DFT results

| Formula | Space group | Functional | Formation enthalpy [eV/atom] |
|---|---|---|---|
| LiZnAuBr4 | Pc, monoclinic | r2SCAN+rVV10 | -0.87 |
| Y4P3 | Pm-3m, cubic | r2SCAN | -1.54 |
| Zn4PdO5 | P42/mmc, tetragonal | r2SCAN | -1.40 |
| Rb2Ge2O5 | R32, rhombohedral | r2SCAN+rVV10 | -1.93 |
| SD-Li2PO2N | - | HSE06 | -1.98 |
| KAlSi | Cmcm, orthorhombic | r2SCAN | -0.13 |
| Li2MgIn3 | Pmma, orthorhombic | r2SCAN | -0.26 |
| Cs3AgTe2 | Cmcm | r2SCAN | -0.97 |
| Hf3Zr3TcBi2 | P-62m | r2SCAN | -0.35 |
| NaAlSeS | Cc, monoclinic | r2SCAN+rVV10 | -1.31 |
| LiLaBiSb | I4/mmm, tetragonal | r2SCAN+rVV10 | -1.00 |
| Na2TaWO6 | P4/mmm, tetragonal | r2SCAN+rVV10 | -2.60 |
| Pt3Al5Si | P3m1, trigonal | r2SCAN | -0.91 |
| Hf2NBr2 | P-3m1, trigonal | r2SCAN+rVV10 | -1.53 |
| Ti2TaMo2S2 | I4/mmm, tetragonal | r2SCAN | -0.89 |
| Hf2SnN MAX phase | P63/mmc, hexagonal | r2SCAN | -1.09 |